First-principles data

Q: What does r2SCAN-D4 give for {Ni(apz)[Pt(CN)4]} (apz = aminopyrazine) with an applied strain of −1.5%?
A: The E_bind(SO2) is 72.9 kJ/mol, the E_bind(CO2) is 42.6 kJ/mol, the limiting pore diameter is 3.7 angstrom and the fractional free volume is 46.7 %.